DFT results

crystal	case	theory	remark	result
Mg substituting for Cu at the (101)[010] symmetric tilt grain boundary in θ-CuAl$_{2}$	1.08 solute atoms per nm²	LAK + Landauer transport	the same calculation in r2SCAN missed its lab check on pure metals' clean boundaries; a lower structure of the clean boundary exists; may not be converged	specific resistance added to the clean boundary's 0.061 fΩ m²; specific resistance 0.738 fΩ m²; mean electron reflection probability 41.4 %; Landauer conductance per area 0.5609 ×10¹⁵ S/m²
C-decorated asymmetric Σ75 (3 $\bar{4}$ 0)/(2 $\bar{1}$1 10) grain boundary (52.2°) in bcc Mo	lowest arrangement found, 1.34 solute atoms per nm²	r2SCAN + Landauer transport	this method missed its lab check on pure metals' clean boundaries	specific resistance added to the clean boundary's 0.044 fΩ m²; specific resistance 0.988 fΩ m²; mean electron reflection probability (incident from the (3 -4 0) grain) 54.1 %; mean electron reflection probability (incident from the (2 -11 10) grain) 53.4 %; Landauer conductance per area 0.5443 ×10¹⁵ S/m²
interstitial C solute at the asymmetric Σ75 CSL boundary (3 $\bar{4}$ 0)/(2 $\bar{1}$1 10) (misorientation angle 52.2°) in CsCl-structure RuAl	site ranked 89 of 125 from the most stable by a learned potential, 0.75 solute atoms per nm²	PBEsol + Landauer transport	the same calculation in r2SCAN missed its lab check on pure metals' clean boundaries	specific resistance added to the clean boundary's 0.116 fΩ m²; specific resistance 1.40 fΩ m²; mean electron reflection probability (incident from the (3 -4 0) grain) 65.5 %; mean electron reflection probability (incident from the (2 -11 10) grain) 65.6 %; Landauer conductance per area 0.4698 ×10¹⁵ S/m²
Σ5 (210) symmetric tilt grain boundary about the [001] axis in L12 Al$_{3}$Sc, with S substituting for Al	0.89 solute atoms per nm²	r2SCAN + Landauer transport	this method missed its lab check on pure metals' clean boundaries; may not be converged	specific resistance added to the clean boundary's 0.22 fΩ m²; specific resistance 1.75 fΩ m²; mean electron reflection probability 50.2 %; Landauer conductance per area 0.2866 ×10¹⁵ S/m²
Si at the Σ5 (210)[001] symmetric tilt grain boundary in fcc Rh	substituting for Rh, 6.19 solute atoms per nm²	r2SCAN + Landauer transport	this method missed its lab check on pure metals' clean boundaries; the solute changed the boundary's structure; may not be converged	specific resistance added to the clean boundary's 0.185 fΩ m²; specific resistance 0.494 fΩ m²; mean electron reflection probability 53.8 %; Landauer conductance per area 1.089 ×10¹⁵ S/m²
Ti substituting for Al at the Σ5 (310)[001] symmetric tilt grain boundary in CsCl-type NiAl	3.86 solute atoms per nm²	LAK + Landauer transport	the same calculation in r2SCAN missed its lab check on pure metals' clean boundaries; the solute changed the boundary's structure; may not be converged	specific resistance added to the clean boundary's 0.336 fΩ m²; specific resistance 0.931 fΩ m²; mean electron reflection probability 48.2 %; Landauer conductance per area 0.5174 ×10¹⁵ S/m²
F solute at an asymmetric (10 $\bar{6}$ $\bar{4}$ 1)/(8 $\bar{6}$ $\bar{2}$ $\bar{9}$) boundary (θ = 70°) in HCP Ru	lowest arrangement found, 1.99 solute atoms per nm²	LAK + Landauer transport	the same calculation in r2SCAN missed its lab check on pure metals' clean boundaries; the solute changed the boundary's structure	specific resistance added to the clean boundary's 0.186 fΩ m²; specific resistance 0.951 fΩ m²; mean electron reflection probability (incident from the (10 -6 -4 1) grain) 57.5 %; mean electron reflection probability (incident from the (8 -6 -2 -9) grain) 62.6 %; Landauer conductance per area 0.6313 ×10¹⁵ S/m²
Ag at the Σ9 (111)/(-1-15)[1-10] asymmetric tilt grain boundary in fcc Cu	substituting for Cu, 3.01 solute atoms per nm²	r2SCAN + Landauer transport	this method missed its lab check on pure metals' clean boundaries; a lower structure may exist; may not be converged	specific resistance added to the clean boundary's 0.013 fΩ m²; specific resistance 0.156 fΩ m²; mean electron reflection probability (incident from the (111) grain) 14.4 %; mean electron reflection probability (incident from the (-1-15) grain) 15.4 %; Landauer conductance per area 0.9556 ×10¹⁵ S/m²
Zn substituting for Si at the Σ11 (113)[1-10] symmetric tilt grain boundary in fluorite CoSi2	1.07 solute atoms per nm²	LAK + Landauer transport	the same calculation in r2SCAN missed its lab check on pure metals' clean boundaries; may not be converged	specific resistance added to the clean boundary's -0.47 fΩ m²; specific resistance 1.60 fΩ m²; mean electron reflection probability 55.9 %; Landauer conductance per area 0.3503 ×10¹⁵ S/m²
fcc Ir Σ11 (113)[1$\bar{1}$0] symmetric tilt GB with F at the boundary	substituting for Ir, 1.17 solute atoms per nm²	LAK + Landauer transport	the same calculation in r2SCAN missed its lab check on pure metals' clean boundaries	specific resistance added to the clean boundary's 0.084 fΩ m²; specific resistance 0.384 fΩ m²; mean electron reflection probability 43.4 %; Landauer conductance per area 1.133 ×10¹⁵ S/m²
C54 TiSi$_{2}$ (011) twin boundary with Co substituting for Ti	0.88 solute atoms per nm², with a the shortest axis and c the longest	r2SCAN + Landauer transport	this method missed its lab check on pure metals' clean boundaries; the solute hardly binds there; the solute's site lies off the boundary plane; may not be converged	specific resistance added to the clean boundary's 0.575 fΩ m²; specific resistance 1.40 fΩ m²; mean electron reflection probability 46.2 %; Landauer conductance per area 0.3294 ×10¹⁵ S/m²
Cl substituting for Si at the (011) twin boundary in MnP-type NiSi	3.01 solute atoms per nm²	r2SCAN + Landauer transport	this method missed its lab check on pure metals' clean boundaries; may not be converged	specific resistance added to the clean boundary's 0.29 fΩ m²; specific resistance 2.13 fΩ m²; mean electron reflection probability 54.5 %; Landauer conductance per area 0.2561 ×10¹⁵ S/m²